{"compound": "Y4S4TeSe", "space_group": "C2/m", "method": "DFT-r2SCAN", "reciprocal of the direction-averaged inverse hole effective mass [m_0]": 0.770, "highest Γ-point phonon frequency of the simulation cell [cm⁻¹]": 321.3, "enthalpy of mixing ΔH_mix from the Immm end members Y2S2Se and Y2S2Te [meV per atom]": 11.99}
{"compound": "SiGe", "space_group": "P-6m2", "method": "M06-SX", "theoretical bandgap [eV]": 0.81, "experiment": "Si0.5Ge0.5 (alloy, amorphous): optical gap 1.43 eV (film, hydrogenated a-Si,Ge:H, about 50 at.% Ge, magnetron sputtered, Tauc plot)"}
{"compound": "Cd3ZnSeTe3", "space_group": "R3m", "system": "-2.25% biaxial strain in the (10-10) plane", "method": "DFT-r2SCAN", "min. optical phonon freq. at Γ (imag. as negative) [cm⁻¹]": 21.28}
{"compound": "HfAg2Au", "space_group": "I4/mmm", "method": "MACE-MPA-0 (machine-learned potential)", "min. optical phonon freq. at Γ (imag. as negative) [cm⁻¹]": 92.64}